Crystal & Symmetry & Theory & Result \\
\hline
Al2GaScO6 & C2/c, monoclinic & r²SCAN & occupation n_3d per Sc atom 1.1; occupied Sc 3d band centre relative to the VBM -2.87 eV; occupation n_4s per Ga atom 0.5; occupied Ga 4s band centre relative to the VBM -5.95 eV; occupation n_4p per Ga atom 0.7; occupied Ga 4p band centre relative to the VBM -3.83 eV \\
Ti4Mn2Ga5 & P2/m & r²SCAN & occupation n_4p per Ga atom 2.4; barycentre of the filled part of the Ga 4p band referenced to the Fermi energy -3.29 eV \\
Zn(H2PO2)2·H2O & P21/c, monoclinic & r²SCAN & occupation n_2p per O atom 5.1; occupied O 2p band centre relative to the VBM -2.81 eV \\
La2CrTaN5 & P21 & r²SCAN & occupation n_5d per Ta atom 2.7; occupied Ta 5d band centre relative to the VBM -4.04 eV; occupation n_2p per N atom 4.0; occupied N 2p band centre relative to the VBM -3.26 eV \\
lanthanum magnesium borate (LaMgB5O10) & P21/c, monoclinic & r²SCAN & occupation n_2p per O atom 4.9; occupied O 2p band centre relative to the VBM -2.86 eV \\
AgRb2Cs3Cl6 & C2/m, monoclinic & r2SCAN+rVV10 & occupation n_3p per Cl atom 5.8; occupied Cl 3p band centre relative to the VBM -1.70 eV \\
AmO8I2 & P21/c, monoclinic & r2SCAN+rVV10 & occupation n_2p per O atom 4.7; occupied O 2p band centre relative to the VBM -2.25 eV \\
ScTm2Tl3S6 & C2/m, monoclinic & r²SCAN & occupation n_6s per Tl atom 1.9; occupied Tl 6s band centre relative to the VBM -4.78 eV; occupation n_6p per Tl atom 0.9; occupation n_5d per Tm atom 1.8; occupation n_3d per Sc atom 1.6; occupation n_3p per S atom 4.7 \\
C18H17BrN2O2 & P21 & r2SCAN+rVV10 & occupation n_2p per N atom 3.3; occupied N 2p band centre relative to the VBM -5.75 eV; occupation n_4p per Br atom 5.0; occupied Br 4p band centre relative to the VBM -2.87 eV \\
SnRh2Ce & Amm2, orthorhombic & r²SCAN & occupation n_5s per Sn atom 1.3; barycentre of the filled part of the Sn 5s band referenced to the Fermi energy -8.40 eV; occupation n_5p per Sn atom 2.6; barycentre of the filled part of the Sn 5p band referenced to the Fermi energy -3.50 eV \\
Ba6RhAs2Cl3 & C2/m & r2SCAN+rVV10 & occupation n_5p per Ba atom 6.0; occupied Ba 5p band centre relative to the VBM -12.86 eV; occupation n_4d per Rh atom 9.1; occupied Rh 4d band centre relative to the VBM -0.61 eV; occupation n_4s per As atom 1.8; occupied As 4s band centre relative to the VBM -8.31 eV \\
C20H22CuO4 & P-1, triclinic & r2SCAN+rVV10 & occupation n_2p per O atom 4.7; occupied O 2p band centre relative to the VBM -4.13 eV \\
CaPt7Sb2P2 & I4/mmm & r²SCAN & occupation n_3p per P atom 3.4; barycentre of the filled part of the P 3p band referenced to the Fermi energy -5.18 eV \\
AuPtLaSr & Amm2, orthorhombic & r²SCAN & occupation n_5d per La atom 2.2; barycentre of the filled part of the La 5d band referenced to the Fermi energy -2.50 eV; occupation n_4f per La atom 0.2; barycentre of the filled part of the La 4f band referenced to the Fermi energy -2.32 eV; occupation n_5d per Pt atom 9.2; barycentre of the filled part of the Pt 5d band referenced to the Fermi energy -3.04 eV \\
SnNaCsF6 & P312, trigonal & r²SCAN & occupation n_5p per Cs atom 6.0; occupied Cs 5p band centre relative to the VBM -3.53 eV; occupation n_5s per Sn atom 0.5; occupied Sn 5s band centre relative to the VBM -4.79 eV; occupation n_5p per Sn atom 0.7; occupied Sn 5p band centre relative to the VBM -2.36 eV \\
C3H5ClCu2N4S & C2/c, monoclinic & r2SCAN+rVV10 & occupation n_1s per H atom 0.7; occupied H 1s band centre relative to the VBM -6.07 eV; occupation n_3p per S atom 3.9; occupied S 3p band centre relative to the VBM -4.86 eV; occupation n_3p per Cl atom 5.6; occupied Cl 3p band centre relative to the VBM -4.00 eV \\
barium manganese niobate (Ba3MnNb2O9) & P-3m1, trigonal & r2SCAN+U & occupation n_2p per O atom 5.1; occupied O 2p band centre relative to the VBM -3.24 eV \\
Ba3Ga2Al4 & P-6m2 & r²SCAN & occupation n_3p per Al atom 2.6; barycentre of the filled part of the Al 3p band referenced to the Fermi energy -1.90 eV \\
Pd3BBi & Pm-3m, cubic & r²SCAN & occupation n_6p per Bi atom 2.9; barycentre of the filled part of the Bi 6p band referenced to the Fermi energy -3.56 eV \\
ordered Rb2AgSb0.5As0.5 & Amm2, orthorhombic & r2SCAN+rVV10 & occupation n_4p per Rb atom 6.0; occupied Rb 4p band centre relative to the VBM -11.96 eV; occupation n_4d per Ag atom 9.9; occupied Ag 4d band centre relative to the VBM -3.89 eV; occupation n_5s per Sb atom 1.7; occupied Sb 5s band centre relative to the VBM -8.14 eV \\
RuBa3NaO6 & R-3c, rhombohedral & r²SCAN & occupation n_5p per Ba atom 5.8; occupied Ba 5p band centre relative to the VBM -11.14 eV; occupation n_4d per Ru atom 5.6; occupied Ru 4d band centre relative to the VBM -3.79 eV; occupation n_2p per O atom 5.2; occupied O 2p band centre relative to the VBM -2.06 eV \\
Ga3V12Ge & Pmmm, orthorhombic & r²SCAN & occupation n_4s per Ge atom 1.3; barycentre of the filled part of the Ge 4s band referenced to the Fermi energy -9.64 eV; occupation n_4p per Ge atom 3.2; barycentre of the filled part of the Ge 4p band referenced to the Fermi energy -3.66 eV \\
Np2ScLi3Se6 & C2/m, monoclinic & r²SCAN & occupation n_3d per Sc atom 1.6; occupation n_6d per Np atom 2.0; occupation n_5f per Np atom 4.2; occupied Np 5f band centre relative to the VBM -0.72 eV; occupation n_4p per Se atom 4.8; occupied Se 4p band centre relative to the VBM -3.10 eV \\
ScS2H & Cmc21, orthorhombic & r2SCAN+rVV10 & occupation n_3d per Sc atom 1.6; occupation n_1s per H atom 0.5; occupied H 1s band centre relative to the VBM -4.81 eV; occupation n_3p per S atom 4.7; occupied S 3p band centre relative to the VBM -2.34 eV \\